First-principles data

| Compound | Symmetry | System | Method | Remark | Result |
|---|---|---|---|---|---|
| Ru impurity at the Σ7 (321)[-111] symmetric tilt grain boundary of face-centered cubic Rh | - | substituting for Rh 3.4 Å from the boundary plane, one solute atom per 0.81 nm² | DFT-r2SCAN | this method missed its lab check | E_seg vs. substitutional solute in bulk Rh (E_seg < 0: segregation favored) 0.06 eV |
| bimolecular gas-phase addition step HBr + WOF4 → W(OH)BrF4 | - | - | PBE0-D3(BJ)//ωB97X-D3(BJ) | not checked against measurements | enthalpy change from reactants to products at 298 K -4.2 kJ mol⁻¹ |
| amorphous oxide of Ga and Zn in the atomic ratio 2:1 | - | O atom (bonded to 2 Ga and 1 Zn; 3.67 Å from the defect) at an O vacancy holding two H (charge +2; as one H on metal and a hydroxyl; the missing O was bonded to 2 Ga and 1 Zn; nearest metals Ga at 1.8 Å, Ga at 1.9 Å, Zn at 3.2 Å, Ga at 3.4 Å and Ga at 3.5 Å) | HSE06 on r2SCAN geometries | such values missed their lab check; a learned potential made the glass | C_Q (e²qQ/h) of ¹⁷O 5.53 MHz |
| interstitial hydrogen near the interface of SiO2 with Si0.5Ge0.5(001) pseudomorphically strained to Si | - | 5.4 Å into the amorphous SiO2 from interface 1, bonded to 1 O at charge +1, bonded to 1 Si at charge -1 | DFT-HSE06 | one site in one model; one charge is only metastable; its depth differs with its charge; this method missed its lab check | (0/-1) charge transition level above the VBM of amorphous SiO2 4.23 eV; separation between the amorphous SiO2 conduction-band edge and the 0/-1 trap level, EC − Et 3.25 eV |
| hydroxylated monoclinic HfO2(001) slab carrying 7.6 bridging OH groups per square nanometer | - | band of the bend of OH bonded to two Hf and Mo (the higher in wavenumber of 2 such; one mode per cell) at the reacting site before the step O-H* + O-MoO2Cl* → (O)2MoO2* + HCl (earlier: MoO2Cl2 binds at O-H and loses Cl as HCl), 1.1 nm² cell | r2SCAN+rVV10 | not checked against measurements | infrared intensity per cell for polarization perpendicular to the surface 37 km/mol |
| SiHCl3 adsorbed on Si-terminated NiSi2(111) precovered with 5.2 CH2CHCH2 per nm² | - | 1.15 nm² cell | r2SCAN+rVV10//rev-vdW-DF2 | the same calculation in rev-vdW-DF2 missed its lab check on clean surfaces; the surface itself rearranges; the layer has a lower arrangement that the search missed; the search may have missed a lower arrangement of the layer | energy of adsorption (negative = exothermic) -0.55 eV; change in adsorption energy relative to the clean surface (positive = weaker binding) -0.14 eV |
| amorphous Ga-Zn oxide (Ga:Zn = 1:5) | - | O atom (bonded to 4 Zn; 3.23 Å from the defect) at an O vacancy (charge 0; the missing O was bonded to 4 Zn; nearest metals Zn at 1.5 Å, Zn at 1.7 Å, Zn at 2.4 Å, Zn at 2.9 Å and Zn at 3.0 Å) | DFT-r2SCAN | such values missed their lab check; a learned potential made the glass; includes a lasting rearrangement of the glass | C_Q (e²qQ/h) of ¹⁷O -1.89 MHz; η (EFG) 0.55 |
| gaseous quartet Rh(PH2)F5 | - | - | ωB97X-D3(BJ) | a species has a lower, rearranged form; a species is a high-lying quartet, not what would really form | magnitude of the dipole moment 7.14 D |
| bare GaN(10-10) slab with one Al replacing the nearest like top-layer atom that is not bonded to the active site | - | reaction Ga(CH3)3(g) → Ga(CH3)2* + CH3* (dissociative adsorption; Ga(CH3)2 goes to the N atom and CH3 to the Ga atom) at two bonded surface atoms (bare Ga and bare N), 1.32 nm² cell | rev-vdW-DF2//r2SCAN+rVV10 | not checked against measurements | energy of adsorption before reaction, with negative values for bound states -1.37 eV; reaction energy relative to the separated reactants -2.29 eV |
| amorphous In-Zn oxide (In:Zn = 1:1) | - | Zn atom (bonded to 4 O; 3.39 Å from the defect) at an O vacancy (charge +2; the missing O was bonded to 2 In and 2 Zn; nearest metals Zn at 2.1 Å, Zn at 2.2 Å, In at 2.3 Å, In at 2.8 Å and In at 3.3 Å) | DFT-r2SCAN | such values missed their lab check; a learned potential made the glass | electric quadrupole interaction constant C_Q(⁶⁷Zn) 17.1 MHz; η (EFG) 0.28 |
| zinc-blende GaAs | F-43m | Ti on the Ga site (TiGa), charge -1, 2 unpaired electrons, no free-carrier scattering, 1e20 defects/cm³ | PBEsol (partly with r2SCAN force constants) + T-matrix and Boltzmann transport | the same calculation in r2SCAN missed its lab check on dopants that give free carriers; the defect's scattering is probably a little low; leaves out scattering by the defect's spin or reorientation; from a small supercell, whose images affect the defect strongly; the force constants are rough; sensitive to a small gap between the defect's levels | average inverse relaxation time for phonon-defect scattering at 0.5 THz (force-constant change ΔK only) 0.092 ns⁻¹; average inverse relaxation time for phonon-defect scattering at 1 THz (force-constant change ΔK only) 2.3 ns⁻¹; average inverse relaxation time for phonon-defect scattering at 1.5 THz (force-constant change ΔK only) 37 ns⁻¹; average inverse relaxation time for phonon-defect scattering at 2 THz (force-constant change ΔK only) 86 ns⁻¹; average inverse relaxation time for phonon-defect scattering at 3 THz (force-constant change ΔK only) 46 ns⁻¹; average inverse relaxation time for phonon-defect scattering at 4 THz (force-constant change ΔK only) 3.8 ns⁻¹ |
| aqueous Ga-As scission with H3PO4 as the etching species (Ga(OH)2(H2O)-AsH2 cluster for GaAs) | - | 3 further explicit waters, etchant at 1 mol/L, a path on which the metal first binds the new group | PBE0-D3(BJ)/SMD//B3LYP-D4 | this method missed its lab check; includes the metal's uptake of water; the metal may hold too few waters | Gibbs energy ΔG of the post-reactive complex relative to the reactants at infinite separation (25 °C) -2.3 kJ mol⁻¹ |
| amorphous In-Ga-Zn-O (In:Ga:Zn = 1:4:1) | - | Ga atom (with a share of the trapped electrons; neighbours O at 1.94, 1.94, 1.95 and 2.22 Å; nearest metal Ga at 2.42 Å; 1.72 Å from the defect) at an O vacancy (charge 0; the missing O was bonded to 3 Ga; nearest metals Ga at 1.2 Å, Ga at 1.7 Å, Ga at 3.0 Å, Zn at 3.1 Å and Ga at 3.5 Å) | DFT-r2SCAN | such values missed their lab check; a learned potential made the glass | ⁷¹Ga quadrupolar coupling constant C_Q -18.4 MHz; η (EFG) 0.30 |
| zinc-blende InP | F-43m | Na on the In site (NaIn), net spin 1 μB at charge -1 and 0 μB at charge -2 | HISS + one-dimensional multiphonon theory with HSE06 coupling | such values missed their lab check badly, and real capture can be far faster | direct multiphonon electron capture cross-section at 300 K, charge state -1 1.4e-21 cm² |
| intermediate in the aqueous cleavage of the Si-O bond of Si(OH)3-OAs(OH)2 (a cluster model of arsenic-doped oxide) by water (helped by NH3) | - | 3 further explicit waters, etchant at 1 mol/L, associative path; at this point: adduct | ωB97M-V/SMD//B3LYP-D4 | - | Si-O Wiberg bond order (bond to the leaving group) 0.53; charge of the central Si in Knizia's intrinsic atomic orbital scheme 1.84 e; charge of the departing O atom in the intrinsic atomic orbital basis -0.96 e |
| Ir | Fm-3m | Ti-H pair (Ti on Ir's site and interstitial H), 108-site supercell, 1.85 Å apart, sharing 3 host neighbours, H beside 3 Ir | PBEsol on rescaled r2SCAN geometries | not checked against measurements | binding energy (positive for attraction) -0.071 eV |